DFT results

rev-vdW-DF2 predicts that AlH(CH3)2I* → AlH(CH3)I* + CH3* on the Al/Cu-terminated η2-CuAl(001) surface, indexed with b < c < a (remark: the saddle is mainly another motion than the bond's breaking) has an Al-C bond length in the transition state (breaking bond) of 3.35 angstrom, a magnitude of the TS imaginary frequency with the slab atoms held fixed of 27 cm⁻¹, a Q_ads^TS (Bader, net) of -0.82 e and a ZPVE correction to the forward barrier height of -0.02 eV.